cubic NaPd (Fd-3m) was studied in r2SCAN (remark: doubtful), where its electronic density of states near the Fermi level (within about 0.2 eV) equals 0.329 states/eV per atom. Within PW91, D022 VAl3 ((001)-plane biaxial strain: +3%) (remark: doubtful) is found to have an electronic density of states near the Fermi level (within about 0.2 eV) of 0.231 states/eV per atom. Within r2SCAN, cubic CaIr2 (Fd-3m) (constrained to the SrIr2 lattice) is found to have an electronic density of states near the Fermi level (within about 0.2 eV) of 0.962 states/eV per atom, a ħω_p (directional average) of 3.488 eV and an orientationally averaged ρλ figure of merit of 12.74 10⁻¹⁶ Ω m². YNi2 (Fd-3m) was studied in PBE (remark: doubtful), where its electronic density of states near the Fermi level (within about 0.2 eV) equals 0.543 states/eV per atom. orthorhombic Ga (Cmce) (20 GPa) was studied in r2SCAN, where its electronic density of states near the Fermi level (within about 0.2 eV) equals 0.129 states/eV per atom, its ħω_p (directional average) equals 5.509 eV and its orientationally averaged ρλ figure of merit equals 22.00 10⁻¹⁶ Ω m². Within PBEsol+SOC, Ag ((001)-plane biaxial strain: +1.5%) is found to have an electronic density of states near the Fermi level (within about 0.2 eV) of 0.268 states/eV per atom and a mean magnitude of the group velocity on the Fermi surface of 14.08 10⁵ m/s. Within r2SCAN, NiAg (I41/amd) is found to have an electronic density of states near the Fermi level (within about 0.2 eV) of 1.006 states/eV per atom, a mean magnitude of the group velocity on the Fermi surface of 2.654 10⁵ m/s, a spin polarization P close to the Fermi level of -70.02 % and a highest spin magnetic moment among all atomic sites of 0.602 Bohr magnetons. Within LDA, B1 LaP (8 GPa) is found to have an electronic density of states near the Fermi level (within about 0.2 eV) of 0.153 states/eV per atom, a mean magnitude of the group velocity on the Fermi surface of 3.765 10⁵ m/s, a polycrystalline shear modulus in the Voigt-Reuss-Hill approximation of 51.73 GPa, an E_Hill of 134.4 GPa, a stiffness matrix element C11 of 264.1 GPa and a stiffness matrix element C12 of 35.59 GPa.